DFT results

According to DFT-PBEsol, a silicon substitutional on antimony in RhZnSb (F-43m) (1-in-8 replacement) has a substitutional energy of 0.05 eV.